DFT results

[hybrid DFT (HSE06)] V_O near the Al2O3/InP(001) interface (In-terminated InP), 0.7 Å into the amorphous Al2O3 from interface 2, the lower cation-terminated (001) face of InP against Al2O3, at a site bonded to 2 Al + 1 In (remark: one site in one model; a lower structure may be missing; this method missed its lab check): +2/0 trap level above the InP valence band edge = 0.22 eV, depth of the (+2/0) level below the InP conduction band minimum = 1.10 eV, trap energy ET − EV for the +2/0 transition, with respect to the a-Al2O3 valence band = 1.56 eV, energy from the +2/0 transition level up to the amorphous Al2O3 CBM = 3.87 eV